TiNi$_6$Si [P4/mmm, No. 123]
functional: DFT (PBEsol)
electronic density of states near the Fermi level (within about 0.2 eV): 0.409 states/eV per atom
Hill-averaged shear modulus G$_H$: 109.9 GPa
Hill-averaged Young's modulus: 284.0 GPa
single-crystal elastic constant C11: 327.8 GPa
single-crystal elastic constant C12: 172.5 GPa
single-crystal elastic constant C13: 182.8 GPa

NbNi [P4/mmm, No. 123]
functional: AM05
electronic density of states near the Fermi level (within about 0.2 eV): 0.918 states/eV per atom
mean Fermi velocity ⟨v$_F$⟩: 4.391 10⁵ m/s